DFT results

Formula, System, Method, Remark, Result
gaseous GaMe2(NCO), name: (isocyanato)dimethylgallium, ωB97X-D3(BJ), -, zero-point vibrational energy (ZPVE) 2.324 eV
the gas-phase dissociative electron attachment e⁻ + ZrF → Zr + F⁻, -, CCSD(T)//ωB97X-D3(BJ), not checked against measurements; a ground state's spin is unsure; an atom's spin-orbit lowering may be too small, 0 K thermochemical limit for the reaction 3.09 eV
a-In-Zn-O (cation ratio In:Zn = 1:1), "H atom (neighbours Zn at 1.72 Å (which has 4 O), Zn at 1.78 Å (4 O), In at 2.43 Å (5 O); nearest O at 2.49 and 2.52 Å) at interstitial H (charge 0; as H on metal; nearest metals Zn at 1.7 Å, Zn at 1.8 Å, In at 2.4 Å, Zn at 3.2 Å and In at 3.3 Å)", HSE06 on r²SCAN geometries, a learned potential made the glass; the structure isn't a minimum in HSE06; this form is never the stable one in HSE06, atomic s spin population ρs in the PAW sphere 0.161 electrons
monoclinic ZrO2, atom: O with 3 Zr at 2.05 to 2.16 Å, r²SCAN ΔSCF, such values missed their lab check, O 1s core-level binding energy shift relative to the average over O sites in the perfect crystal -0.22 eV